Calculated properties

Within PET-MAD-S 1.6+D3(BJ) (machine-learned potential), KLi₂Se₄V in I-42m is found to have a modulus of rigidity (Hill average) of 11.66 GPa, a Hill Young's modulus E_H of 30.65 GPa, an elastic constant C11 of 53.16 GPa, an elastic constant C12 of 24.52 GPa, an elastic constant C13 of 18.00 GPa and an elastic constant C33 of 31.84 GPa.
BaBe₂P₂ in I4/mmm was studied in MACE-MPA-0 (machine-learned potential), where its formation energy from the elements equals -0.70 eV atom⁻¹.
Al₂FeRh in P4/mmm was studied in HSE, where its elastic constant C13 equals 107.4 GPa, its elastic constant C33 equals 374.1 GPa, its elastic constant C44 equals 135.4 GPa, its maximum local spin moment equals 0.505 μB, its Poisson's ratio (Voigt–Reuss–Hill average) equals 0.213 and its polycrystalline longitudinal sound velocity equals 7.164 km s⁻¹.
AlRu₄Ti₃ in R-3m was studied in GGA-PBEsol, where its bulk resistivity at room temperature equals 14.9 μΩ cm.
Ga₃InPSb₃ in P3m1 (-1% uniaxial strain along [1-100]) was studied in r²SCAN, where its N(E) within ~0.2 eV of E_F equals 0.064 states/eV per atom, its E_strain equals 0.677 meV/atom and its tension-positive uniaxial stress equals -0.776 GPa.
Au₂Br₆LaRb in R3 was studied in evGW@r2SCAN, where its calculated energy gap equals 1.71 eV.
Within OFR2, In₄SnTe₇ in P-3m1 (remark: doubtful: it includes the strain energy of another functional's geometry) is found to have a formation energy from the elements of -0.32 eV atom⁻¹.
Within GGA-PBEsol, Al₃Co₄Ti in I4/mmm is found to have a magnetization M of 0.11 μB per atom.
Co₂FeNPd in P4/mmm (+1.12% shear strain between [110] and [001]) was studied in MACE-MPA-0 (machine-learned potential) (remark: without LO-TO splitting), where its highest optical phonon frequency at Γ equals 421 cm⁻¹.
Fe₃LiNa₂O₆ in C2/m was studied in LAK (remark: doubtful: it includes the strain energy of another functional's geometry), where its formation energy from the elements equals -1.93 eV atom⁻¹.
Within HSE, Al₃BaSi in I4mm is found to have an average volume per atom of 22.4 A^3/atom.
AsCaPd₂Si in I4mm was studied in HSE, where its N(E) within ~0.2 eV of E_F equals 0.351 states/eV per atom, its modulus of rigidity (Hill average) equals 33.95 GPa, its Hill Young's modulus E_H equals 92.05 GPa, its elastic constant C11 equals 161.7 GPa, its elastic constant C12 equals 45.76 GPa and its elastic constant C13 equals 100.0 GPa.